First-principles data

When a lithium-on-gallium substitution in wurtzite gallium mononitride (charge 0, spin 1, about Cs symmetry, nucleus: Ga with 4 N at 1.92 to 1.96 Å, 1.96 Å from the atom with the most spin, mean of 3 alike) is calculated with HSE06, the C<sub>Q</sub>(⁶⁹Ga) is 15.8 MHz, the nuclear quadrupole coupling asymmetry η is 0.38, the Voronoi atomic spin population ρ is -0.006 electrons, the s-orbital spin population in the atom's PAW sphere is -0.005 electrons, the p-projected spin magnetization within the atom's PAW sphere is -0.011 electrons and the d-projected spin magnetization within the atom's PAW sphere is 0.009 electrons.